r2SCAN predicts that an In atom (bonded to 6 O; to 5 O without the defect; 2.70 Å from the defect) at interstitial H (charge -1; as a hydroxyl; nearest metals In at 2.6 Å, Zn at 2.7 Å, In at 2.7 Å, Zn at 2.9 Å and Zn at 2.9 Å) in amorphous In-Zn oxide (In:Zn = 1:3) (remark: not checked against measurements; a learned potential made the glass; it may ionize in a larger cell; metals trap two of the electrons, and in HSE06 such forms are almost never as stable as charge +1; includes a lasting rearrangement of the glass; without the cell's charged background, about 0.2 eV higher per unit of positive charge; with the core hole its sign may differ) has an initial-state In 1s core-level shift (CLS) from the mean In binding energy in the defect-free film of 0.04 eV and an initial-state contribution to the In 1s binding energy shift, referenced to the same atom with no defect present of 0.16 eV.
r2SCAN gives a Ga atom (bonded to 4 O; 3.94 Å from the defect) at interstitial H (charge +1; as a hydroxyl; nearest metals Ga at 2.4 Å, In at 2.7 Å, Ga at 3.0 Å, Zn at 3.1 Å and Ga at 3.4 Å) in a-InGaZnO (In:Ga:Zn = 1:4:1) (remark: such values missed their lab check; a learned potential made the glass) a ⁷¹Ga C_Q of 17.1 MHz and a quadrupolar asymmetry parameter η_Q of 0.79.
DD-PBE0 on HSE06 geometries gives a Re dopant on a Si site (ReSi) in β-trisilicon tetranitride (charge 0, spin 1/2, about Cs symmetry, nucleus: Si with 4 N at 1.71 to 1.75 Å, 2.98 Å from the atom with the most spin, mean of 2 alike) (remark: the isotropic part lacks core polarization) an isotropic part of the ²⁹Si hyperfine tensor of -1.54 MHz and a b(²⁹Si) (A∥ = a + 2b) of -0.97 MHz.
RPBE on rescaled rev-vdW-DF2 geometries gives indiffusion of atomic carbon at the aluminum/ruthenium-terminated RuAl(110) surface (C areal density 1.3 nm⁻², initial state: most stable surface site, final state: most stable subsurface site no deeper than 2.15 Å) (remark: not checked against measurements) an overall electronic energy barrier (w/o ZPVE) of 1.35 eV.
PBEsol on HSE06 geometries predicts that the complex formed by a Mn dopant on a Ga site and an In dopant on a Ga site (MnGa–InGa) in gallium(III) nitride (GaN) (charge +2, spin 1, about C1 symmetry, nucleus: Mn with 4 N at 1.78 to 1.82 Å, part of the defect and with the most spin) (remark: not checked against measurements) has a ⁵⁵Mn quadrupole coupling constant C_Q of -9.21 MHz.
RPBE gives manganese substituted for titanium at the (113) twin boundary in C54-structured TiSi₂ (one solute per 0.72 nm² of boundary, lattice parameters ordered a < b < c) (remark: not checked against measurements; the fracture surfaces are metastable) a change in Griffith work of interfacial separation per solute atom (Rice-Wang, negative if embrittling), solute kept at the site where cleavage finds it of 0.42 eV.
HISS gives interstitial Cl in amorphous Ga-Zn oxide (Ga:Zn = 1:2) (at a site where it rests at charge -1 as a chloride ion, with Cl bonded to Zn at 2.35 Å, Zn at 2.42 Å, Zn at 2.55 Å, Fermi level at the conduction band minimum, against ½Cl2) (remark: a learned potential made the glass; not checked against measurements; one site in one model) a charged-state formation energy (q = -1) of -2.22 eV.
ωB97M-V/C-PCM//B3LYP-D4 predicts that the cleavage of the Si–Ge bond by aqueous F⁻ in the Si(GeH₃)(OH)₂-GeH₃ cluster model of SiGe (1 M etchant, 2 more waters treated explicitly, associative channel) (remark: this method missed its lab check; the change with temperature is unreliable; ωB97M-V's barriers for Ge and SiGe are far above those from measured etch rates) has a log10(k_Eyring/s⁻¹) per bond at 80 °C with 1 mol/L etchant of 9.3.
harmonic transition-state theory on optB88-vdW//rev-vdW-DF2 gives the reaction Rh(Me-amd)(CO)2* → Rh(Me-amd)(CO)* + CO* on Rh(111) precovered with 1.9 Me-amd per nm² (1.57 nm² cell, Me-amd: N,N'-dimethylacetamidinate) (remark: the same calculation in rev-vdW-DF2 missed its lab check on clean surfaces' barriers; may be too fast, as any rise to the separated fragments isn't counted) a log10 of the forward rate constant in s⁻¹ at 200 °C of 10.7, a log10 of the forward rate constant in s⁻¹ at 300 °C of 11.3, a log10 of the forward rate constant in s⁻¹ at 400 °C of 11.7 and a common logarithm of the reaction probability per surface collision from the gas phase at 300 °C, layer blocking not included of 0.0.
RPBE predicts that C diffusion along the coincidence interface of Mo(110) with Ru(0001) (15:16 lattice match, 24.7° rotation, strains of 3% and 0.9% in Ru) (remark: the same calculation in r2SCAN missed its lab check; an idealized interface) has an interstitial C E_m ∥ [-111] of 1.60 eV and an interstitial C E_m ∥ [1-12] of 1.60 eV.
r2SCAN+rVV10 predicts that a Hf atom (in Cl3Hf; bonded to 3 Cl, and to 2 S of the surface) of the adsorbed product of the step S-H* + HfCl4 → S-HfCl3* + HCl on (2×1)-reconstructed Ge(100) surface with one Ge–SH and one Ge–H per dimer, all Ge–SH on the same side of the row (at a coverage of 0.78/nm²) (remark: the product may have lower forms) has a shortest Hf–Cl bond of 2.30 angstrom, a longest Hf–Cl bond of 2.39 angstrom, a minimum adsorbate–substrate bond length d(Hf–S) of 2.42 angstrom, a d_max(Hf–S_surf) of 2.69 angstrom and a height above the topmost non-hydrogen atom of the adsorbate-free surface of 0.7 angstrom.
RPBE//rev-vdW-DF2 gives the reaction Mo(PhMe)2* → Mo(cyclo[C(CH2)CHCHCHCHCH])(PhMe)* + H* on Mo(110) precovered with 9.1 CO per nm² (cell cross-section 1.75 nm^2) (remark: the reactant is unbound in this method, so this means little) an E_TS − E_IS, with the adsorbed reactant as initial state of 0.36 eV.
PBEsol with a finer k-mesh on r2SCAN+rVV10 geometries predicts that a polar Pca2_1 Hf₀.₅Zr₀.₅O₂(001) slab between the O faces of two IrO₂(100) electrodes shorted together (8 cation planes thick, ordered alloy, rutile IrO2 strained to fit the film, abrupt single-domain model, polarization counted from cubic fluorite, with 1/2 O added and 1/2 H added for each outermost cation at its top interface) (remark: not checked against measurements) has an energy difference between polarization states (up minus down) of -0.89 J m-2.
LAK on r2SCAN geometries gives an H atom (neighbours Ga at 1.57 Å (which has 3 O); nearest O at 2.56 and 2.71 Å) at an O vacancy holding one H (charge -1; as H on metal; the missing O was bonded to 2 In, 1 Ga and 1 Zn; nearest metals In at 1.7 Å, Ga at 2.0 Å, In at 2.4 Å, Zn at 2.7 Å and Zn at 3.4 Å) in a-InGaZnO₄ (low density, 4.75 g/cc) (remark: such values missed their lab check, which had only other elements; a learned potential made the glass; it may ionize in a larger cell; metals trap two of the electrons, and in HSE06 such forms are almost never as stable as charge +1) a ²H quadrupole coupling constant C_Q of 0.069 MHz and a quadrupolar asymmetry parameter η_Q of 0.11.
r2SCAN on HSE06 geometries gives the complex formed by an interstitial K atom and a B dopant on a Si site (Kᵢ–B(Si)) in α-quartz silicon dioxide (charge +1, spin 1/2, about C1 symmetry, nucleus: B with 3 O at 1.35 to 1.38 Å, part of the defect, 2.79 Å from the atom with the most spin) (remark: in a test radical the isotropic part was over 25% off the all-electron value) an isotropic hyperfine parameter a for ¹¹B of -0.46 MHz and a ¹¹B anisotropic hyperfine constant b (A∥ = a + 2b) of 0.98 MHz.
PBEsol on HSE06 geometries gives the complex formed by the O vacancy and a Mg dopant on a Zr site (VO–MgZr) in monoclinic zirconium oxide (P2₁/c, no. 14) (charge +1, spin 1/2, on the O site with 3 Zr at a mean 2.09 Å, about C1 symmetry, nucleus: Zr with 7 O at 2.09 to 2.34 Å, 3.9 Å from the atom with the most spin) (remark: this charge is never the stable one) a site spin magnetisation (Voronoi-cell integration) of -0.001 electrons.